Computed values

Crystal; Symmetry; System; Method; Remark; Enthalpy referenced to the 2H polymorph with trigonal prismatic coordination [meV atom⁻¹]
WS2; Pa-3; at 1 GPa; GGA-PBEsol; doubtful: it includes the strain energy of another functional's geometry; 668.6